{"formula": "orthorhombic SnTi3", "case": "(110) facet, 15.0 Å slab", "xc": "r2SCAN meta-GGA", "theoretical E_gap [eV]": 0.00}
{"formula": "Nb5S2", "sg": "I4/mmm", "xc": "HSE06 hybrid DFT", "theoretical E_gap [eV]": 0.00}
{"formula": "Hg2La", "case": "(11-20)-oriented slab, ~8 Å thick, outermost Hg replaced by Cd", "xc": "DFT-LDA", "theoretical E_gap [eV]": 0.00}
{"formula": "PdNi2Co4Fe", "sg": "Pm", "xc": "DFT (PBEsol)", "theoretical E_gap [eV]": 0.00}
{"formula": "Ti2HfMoC4", "sg": "C2/m", "case": "(010) surface, 6.2 Å film", "xc": "HSE06 hybrid DFT", "theoretical E_gap [eV]": 0.00}
{"formula": "Ga5PtRh4", "sg": "P4/mmm", "case": "(101) facet, 8.6 Å slab", "xc": "HSEsol", "theoretical E_gap [eV]": 0.00}
{"formula": "Co2YBGe", "case": "(100)-oriented slab, approximately 7 Å thick, indexed in the unit cell of the ordered structure", "xc": "BLYP", "theoretical E_gap [eV]": 0.00}
{"formula": "Zr4Mg3", "sg": "P63/m", "case": "(0001) facet, 5.0 Å slab", "xc": "HSE06 hybrid DFT", "theoretical E_gap [eV]": 0.00}
{"formula": "LiGaSi2O6", "sg": "C2/c", "xc": "HISS", "theoretical E_gap [eV]": 7.64}
{"formula": "matlockite-type BaFI", "case": "(100) facet, 11.5 Å slab", "xc": "HSE06 hybrid DFT", "theoretical E_gap [eV]": 4.51}
{"formula": "WNbGe2Si2", "sg": "C2/m", "case": "(100) facet, 4.1 Å slab", "xc": "optB88-vdW", "theoretical E_gap [eV]": 0.00}
{"formula": "Ni3AsS", "case": "(010)-oriented slab, approximately 13 Å thick, indexed in the unit cell of the ordered structure", "xc": "HSE06 hybrid DFT", "theoretical E_gap [eV]": 0.00}
{"formula": "GaO", "sg": "Immm", "case": "(010) surface, 9.9 Å film", "xc": "PBEsol+D3", "theoretical E_gap [eV]": 1.93}
{"formula": "RbK5AsBi", "sg": "P-6m2", "xc": "MN12-SX", "theoretical E_gap [eV]": 0.34}
{"formula": "YLaPS", "sg": "R3m", "xc": "HSEsol+SOC", "theoretical E_gap [eV]": 0.00}
{"formula": "AgAu4Pd4", "sg": "I4/mmm", "case": "(100) facet, 4.2 Å slab", "xc": "HSE06 hybrid DFT", "theoretical E_gap [eV]": 0.00}
{"formula": "ordered Mg0.5Zn0.5S", "sg": "Pnma", "xc": "HSE06 hybrid DFT", "theoretical E_gap [eV]": 3.65}
{"formula": "Zn2Cd2STe3", "sg": "Cm", "xc": "r2SCAN meta-GGA", "theoretical E_gap [eV]": 0.46}
{"formula": "K2Mg2AsBi", "sg": "P4mm", "xc": "DD-RSH-CAM", "theoretical E_gap [eV]": 1.37}
{"formula": "Cu3Sr", "sg": "R-3m", "xc": "N12-SX", "theoretical E_gap [eV]": 0.00}
{"formula": "Cu4Ag", "sg": "I4/mmm", "case": "(110) facet, 3.8 Å slab", "xc": "HSE06 hybrid DFT", "theoretical E_gap [eV]": 0.00}
{"formula": "Bi2KRbO4", "sg": "C2", "case": "(100) facet, 16.3 Å slab", "xc": "HSE06 hybrid DFT", "theoretical E_gap [eV]": 3.02}
{"formula": "In2ZnPd3", "sg": "P4/mmm", "xc": "HSE06 hybrid DFT", "theoretical E_gap [eV]": 0.00}
{"formula": "Sn2TiZrSe8", "sg": "P2", "xc": "HSE03", "theoretical E_gap [eV]": 0.45}
{"formula": "Sc4AsTe4", "sg": "C2/m", "xc": "HSE06 hybrid DFT", "theoretical E_gap [eV]": 0.00}
{"formula": "InAg2MgBa", "sg": "I-4m2", "xc": "GAM", "theoretical E_gap [eV]": 0.00}
{"formula": "AuCu3Sn2Bi2", "sg": "P3m1", "case": "(11-20) surface, 8.6 Å film", "xc": "DFT (PBEsol)", "theoretical E_gap [eV]": 0.00}
{"formula": "LaSb", "case": "(110) film, about 15 Å thick, with Lu for the outermost La", "xc": "WC", "theoretical E_gap [eV]": 0.00}
{"formula": "InPdBa", "sg": "P-62m", "case": "(10-10) facet, 20.1 Å slab", "xc": "r2SCAN meta-GGA", "theoretical E_gap [eV]": 0.00}
{"formula": "Rh5Ta4", "sg": "I4/mmm", "case": "(100) facet, 8.4 Å slab", "xc": "r²SCAN+SOC", "theoretical E_gap [eV]": 0.00}
{"formula": "CoRuScP2", "sg": "I-4m2", "xc": "MS0", "theoretical E_gap [eV]": 0.00}
{"formula": "Cd3S2Se", "sg": "P63mc", "case": "(10-10) facet, 3.6 Å slab", "xc": "HSE12s", "theoretical E_gap [eV]": 2.82}